DFT results

r²SCAN+rVV10 gives a-Ga12Se53S35 (remark: a learned potential made the glass; this method failed its lab check; its conductivities tend to be low) an Allen–Feldman thermal conductivity κAF at T = 100 K of 0.135 W/m-K, an Allen–Feldman thermal conductivity κAF at T = 150 K of 0.142 W/m-K, an Allen–Feldman thermal conductivity κAF at T = 200 K of 0.145 W/m-K, an Allen–Feldman thermal conductivity κAF at T = 250 K of 0.147 W/m-K, an Allen–Feldman thermal conductivity κAF at T = 400 K of 0.149 W/m-K and an Allen–Feldman thermal conductivity κAF at T = 500 K of 0.149 W/m-K.
r²SCAN+rVV10 predicts that amorphous As33Sb26Se41 (remark: a learned potential made the glass; this method failed its lab check; its conductivities tend to be low) has an Allen–Feldman thermal conductivity κAF at T = 600 K of 0.157 W/m-K.
r²SCAN+rVV10 gives amorphous 49.3Bi2O3·50.7PbO (remark: a learned potential made the glass; the cells have voids; this method failed its lab check; its conductivities tend to be low) an Allen–Feldman thermal conductivity κAF at T = 100 K of 0.213 W/m-K, an Allen–Feldman thermal conductivity κAF at T = 150 K of 0.275 W/m-K, an Allen–Feldman thermal conductivity κAF at T = 200 K of 0.320 W/m-K, an Allen–Feldman thermal conductivity κAF at T = 250 K of 0.350 W/m-K, an Allen–Feldman thermal conductivity κAF at T = 400 K of 0.396 W/m-K and an Allen–Feldman thermal conductivity κAF at T = 500 K of 0.409 W/m-K.
r²SCAN+rVV10 gives amorphous Ga52Ge28Si20 oxide (remark: a learned potential made the glass; this method failed its lab check; its conductivities tend to be low) an Allen–Feldman thermal conductivity κAF at T = 100 K of 0.395 W/m-K, an Allen–Feldman thermal conductivity κAF at T = 150 K of 0.512 W/m-K, an Allen–Feldman thermal conductivity κAF at T = 200 K of 0.586 W/m-K, an Allen–Feldman thermal conductivity κAF at T = 250 K of 0.636 W/m-K, an Allen–Feldman thermal conductivity κAF at T = 400 K of 0.719 W/m-K and an Allen–Feldman thermal conductivity κAF at T = 500 K of 0.745 W/m-K.
r²SCAN+rVV10 predicts that amorphous 70.1HfO2·29.9Sc2O3 (remark: a learned potential made the glass; this method failed its lab check; its conductivities tend to be low) has an Allen–Feldman thermal conductivity κAF at T = 600 K of 1.06 W/m-K.
r²SCAN+rVV10 predicts that amorphous Hf48Sc23Al19La10 oxide (remark: a learned potential made the glass; this method failed its lab check; its conductivities tend to be low) has an Allen–Feldman thermal conductivity κAF at T = 600 K of 1.00 W/m-K.
r²SCAN+rVV10 predicts that amorphous 42.6Al2O3·36.8SiO2·16.2TiO2·4.4La2O3 (remark: a learned potential made the glass; this method failed its lab check; its conductivities tend to be low) has an Allen–Feldman thermal conductivity κAF at T = 600 K of 1.34 W/m-K.
r²SCAN+rVV10 predicts that amorphous 62.7Al2O3·30.5SiO2·6.8Y2O3 (remark: a learned potential made the glass; this method failed its lab check; its conductivities tend to be low) has an Allen–Feldman thermal conductivity κAF at T = 600 K of 1.50 W/m-K.
r²SCAN+rVV10 gives amorphous Si51Ca49 oxynitride with 26% N (remark: a learned potential made the glass; this method failed its lab check; its conductivities tend to be low) an Allen–Feldman thermal conductivity κAF at T = 600 K of 0.991 W/m-K.
r²SCAN+rVV10 predicts that amorphous 60ZrO2·17.6Bi2O3·22.4TiO2 (remark: a learned potential made the glass; this method failed its lab check; its conductivities tend to be low) has an Allen–Feldman thermal conductivity κAF at T = 600 K of 0.933 W/m-K.
r²SCAN+rVV10 predicts that amorphous 83SnO2·17Al2O3 (remark: a learned potential made the glass; this method failed its lab check; its conductivities tend to be low) has an Allen–Feldman thermal conductivity κAF at T = 100 K of 0.411 W/m-K, an Allen–Feldman thermal conductivity κAF at T = 150 K of 0.568 W/m-K, an Allen–Feldman thermal conductivity κAF at T = 200 K of 0.684 W/m-K, an Allen–Feldman thermal conductivity κAF at T = 250 K of 0.768 W/m-K, an Allen–Feldman thermal conductivity κAF at T = 400 K of 0.904 W/m-K and an Allen–Feldman thermal conductivity κAF at T = 500 K of 0.947 W/m-K.
r²SCAN+rVV10 gives amorphous Si95H5 at 2.404 g/cm³ (remark: a learned potential made the glass; this method failed its lab check; its conductivities tend to be low) an Allen–Feldman thermal conductivity κAF at T = 100 K of 0.459 W/m-K, an Allen–Feldman thermal conductivity κAF at T = 150 K of 0.603 W/m-K, an Allen–Feldman thermal conductivity κAF at T = 200 K of 0.687 W/m-K, an Allen–Feldman thermal conductivity κAF at T = 250 K of 0.737 W/m-K, an Allen–Feldman thermal conductivity κAF at T = 400 K of 0.803 W/m-K and an Allen–Feldman thermal conductivity κAF at T = 500 K of 0.821 W/m-K.
r²SCAN+rVV10 gives a-(ZnO)0.824(In2O3)0.176 (remark: a learned potential made the glass; this method failed its lab check; its conductivities tend to be low) an Allen–Feldman thermal conductivity κAF at T = 100 K of 0.465 W/m-K, an Allen–Feldman thermal conductivity κAF at T = 150 K of 0.594 W/m-K, an Allen–Feldman thermal conductivity κAF at T = 200 K of 0.680 W/m-K, an Allen–Feldman thermal conductivity κAF at T = 250 K of 0.737 W/m-K, an Allen–Feldman thermal conductivity κAF at T = 400 K of 0.821 W/m-K and an Allen–Feldman thermal conductivity κAF at T = 500 K of 0.845 W/m-K.
r²SCAN+rVV10 gives amorphous 61.3Ga2O3·27.4Al2O3·11.3SnO2 (remark: a learned potential made the glass; this method failed its lab check; its conductivities tend to be low) an Allen–Feldman thermal conductivity κAF at T = 600 K of 1.14 W/m-K.
r²SCAN+rVV10 gives a-Ge31Se33S36 (remark: a learned potential made the glass; this method failed its lab check; its conductivities tend to be low) an Allen–Feldman thermal conductivity κAF at T = 100 K of 0.137 W/m-K, an Allen–Feldman thermal conductivity κAF at T = 150 K of 0.150 W/m-K, an Allen–Feldman thermal conductivity κAF at T = 200 K of 0.156 W/m-K, an Allen–Feldman thermal conductivity κAF at T = 250 K of 0.160 W/m-K, an Allen–Feldman thermal conductivity κAF at T = 400 K of 0.165 W/m-K and an Allen–Feldman thermal conductivity κAF at T = 500 K of 0.166 W/m-K.
r²SCAN+rVV10 predicts that a-Si36C29H35 (at.%, ρ = 2.078 g/cm³) (remark: a learned potential made the glass; this method failed its lab check; its conductivities tend to be low) has an Allen–Feldman thermal conductivity κAF at T = 100 K of 0.316 W/m-K, an Allen–Feldman thermal conductivity κAF at T = 150 K of 0.473 W/m-K, an Allen–Feldman thermal conductivity κAF at T = 200 K of 0.590 W/m-K, an Allen–Feldman thermal conductivity κAF at T = 250 K of 0.679 W/m-K, an Allen–Feldman thermal conductivity κAF at T = 400 K of 0.838 W/m-K and an Allen–Feldman thermal conductivity κAF at T = 500 K of 0.894 W/m-K.
r²SCAN+rVV10 gives amorphous Sb40Ge25Te35 (remark: a learned potential made the glass; this method failed its lab check; its conductivities tend to be low) an Allen–Feldman thermal conductivity κAF at T = 100 K of 0.145 W/m-K, an Allen–Feldman thermal conductivity κAF at T = 150 K of 0.151 W/m-K, an Allen–Feldman thermal conductivity κAF at T = 200 K of 0.153 W/m-K, an Allen–Feldman thermal conductivity κAF at T = 250 K of 0.154 W/m-K, an Allen–Feldman thermal conductivity κAF at T = 400 K of 0.155 W/m-K and an Allen–Feldman thermal conductivity κAF at T = 500 K of 0.155 W/m-K.
r²SCAN+rVV10 predicts that amorphous 61GeO2·39TiO2 (remark: a learned potential made the glass; this method failed its lab check; its conductivities tend to be low) has an Allen–Feldman thermal conductivity κAF at T = 100 K of 0.412 W/m-K, an Allen–Feldman thermal conductivity κAF at T = 150 K of 0.543 W/m-K, an Allen–Feldman thermal conductivity κAF at T = 200 K of 0.631 W/m-K, an Allen–Feldman thermal conductivity κAF at T = 250 K of 0.693 W/m-K, an Allen–Feldman thermal conductivity κAF at T = 400 K of 0.801 W/m-K and an Allen–Feldman thermal conductivity κAF at T = 500 K of 0.837 W/m-K.
r²SCAN+rVV10 gives amorphous 58.7Ta2O5·33.3ZrO2·7.9SiO2 (remark: a learned potential made the glass; this method failed its lab check; its conductivities tend to be low) an Allen–Feldman thermal conductivity κAF at T = 600 K of 0.806 W/m-K.
r²SCAN+rVV10 predicts that a-Ge6Sb40Te54 (remark: a learned potential made the glass; this method failed its lab check; its conductivities tend to be low) has an Allen–Feldman thermal conductivity κAF at T = 600 K of 0.153 W/m-K.
r²SCAN+rVV10 predicts that a-Ge5Te32Se63 (remark: a learned potential made the glass; this method failed its lab check; its conductivities tend to be low) has an Allen–Feldman thermal conductivity κAF at T = 600 K of 0.136 W/m-K.
r²SCAN+rVV10 predicts that amorphous Al50Ti50 oxide (remark: a learned potential made the glass; this method failed its lab check; its conductivities tend to be low) has an Allen–Feldman thermal conductivity κAF at T = 100 K of 0.527 W/m-K, an Allen–Feldman thermal conductivity κAF at T = 150 K of 0.826 W/m-K, an Allen–Feldman thermal conductivity κAF at T = 200 K of 1.05 W/m-K, an Allen–Feldman thermal conductivity κAF at T = 250 K of 1.22 W/m-K, an Allen–Feldman thermal conductivity κAF at T = 400 K of 1.50 W/m-K and an Allen–Feldman thermal conductivity κAF at T = 500 K of 1.59 W/m-K.
r²SCAN+rVV10 predicts that amorphous As42Sb6Se52 (remark: a learned potential made the glass; this method failed its lab check; its conductivities tend to be low) has an Allen–Feldman thermal conductivity κAF at T = 100 K of 0.136 W/m-K, an Allen–Feldman thermal conductivity κAF at T = 150 K of 0.144 W/m-K, an Allen–Feldman thermal conductivity κAF at T = 200 K of 0.148 W/m-K, an Allen–Feldman thermal conductivity κAF at T = 250 K of 0.150 W/m-K, an Allen–Feldman thermal conductivity κAF at T = 400 K of 0.152 W/m-K and an Allen–Feldman thermal conductivity κAF at T = 500 K of 0.152 W/m-K.
r²SCAN+rVV10 gives a-Hf0.89La0.11O1.803N0.095 (remark: a learned potential made the glass; this method failed its lab check; its conductivities tend to be low) an Allen–Feldman thermal conductivity κAF at T = 100 K of 0.411 W/m-K, an Allen–Feldman thermal conductivity κAF at T = 150 K of 0.561 W/m-K, an Allen–Feldman thermal conductivity κAF at T = 200 K of 0.676 W/m-K, an Allen–Feldman thermal conductivity κAF at T = 250 K of 0.760 W/m-K, an Allen–Feldman thermal conductivity κAF at T = 400 K of 0.894 W/m-K and an Allen–Feldman thermal conductivity κAF at T = 500 K of 0.935 W/m-K.